DFT results

Q: What does HSE06 give for HoCu₃Cl₆ in R3, No. 146 (remark: 4f levels left out)?
A: The calculated least direct gap is 4.41 eV.

Q: What does r2SCAN+rVV10 give for TlPbTe₂Cl₂ in P2₁/m, No. 11?
A: The least plasma energy over polarisations is 0.08 eV, the share of sunlight that a flat surface absorbs is 43 %, the plasmonic quality −ε1/ε2 at 1550 nm is 3.81, the reflectance at 1550 nm is 70 % and the contrast of the reflectance between polarisations at 1550 nm is 74 points.

Q: What does r2SCAN give for K₃AgGe₄ in Pmmn, No. 59?
A: The net magnetic moment is 0.00 μB per atom.

Q: What does r2SCAN give for ThCoBN in P4/nmm, No. 129?
A: The resistivity at 300 K of a square wire 8 nm wide in r2SCAN is 23.3 μΩ cm.

Task: estimate the r2SCAN result for PdCu2Al6 in P-62m.
Answer: net magnetic moment 0.00 μB per atom

Task: estimate the an independent-particle absorption spectrum (r2SCAN, shifted to HSE06's gap) result for InAlSiO₄ in Pna2₁, No. 33.
Answer: birefringence at 589 nm 0.290, refractive index at 589 nm 2.01 and calculated height of the onset of absorption above the band gap 0.37 eV

Task: estimate the anisotropic Eliashberg theory in PBEsol result for ZrSiS in R3̄m, No. 166.
Answer: superconducting temperature by anisotropic Eliashberg theory 0.4 K

Q: What does HSE06 give for ReAlSi in C2/m, No. 12?
A: The calculated band gap is 0.54 eV.

Task: estimate the r2SCAN+rVV10 result for LiMnSb in P63mc.
Answer: volume 21.1 Å³ per atom

Q: What does Boltzmann equation in PET-OMat, on a structure that the potential relaxed and DFT didn't give for NaYbSb in F-43m (temperature: 300)?
A: The mean lattice thermal conductivity at 300 K by the Boltzmann equation in a learned potential is 3.14 W/(m K), the lattice thermal conductivity in its best direction at 300 K by the Boltzmann equation in a learned potential is 3.14 W/(m K), the lattice thermal conductivity in its worst direction at 300 K by the Boltzmann equation in a learned potential is 3.14 W/(m K), the ratio of the best direction's lattice thermal conductivity to the worst's at 300 K by the Boltzmann equation in a learned potential is 1.00, the mean lattice thermal conductivity with one isotope of each element at 300 K by the Boltzmann equation in a learned potential is 3.15 W/(m K) and the mean width of the phonons, as a share of their frequency, at 300 K by the Boltzmann equation in a learned potential is 2.6 %.

Q: What does PBEsol, of the electrons alone, at long wavelengths give for GeSb2O5 in C2/c?
A: The refractive index is 1.991 and the birefringence is 0.234.

Task: estimate the BSE on r2SCAN result for NO₃Br in P2₁, No. 4.
Answer: linear dichroism of the N K edge 12.362 Mb and depth of the N K edge's first peak under the conduction band by the Bethe-Salpeter equation 5.6 eV